Calculated properties

## AlSb (P3m1), neutral Sb vacancy, under +1% of biaxial strain in the (0001) plane, 36-atom cell
SCAN results
remark: doubtful
total spin magnetic moment of the cell: 0.500 Bohr magnetons
largest local magnetic moment (spin contribution): 0.037 Bohr magnetons

## RbBF4 (Cmcm), Zn substituting for B, 1 in 6
r²SCAN results
total spin magnetic moment of the cell: 1 Bohr magnetons
largest local magnetic moment (spin contribution): 0.272 Bohr magnetons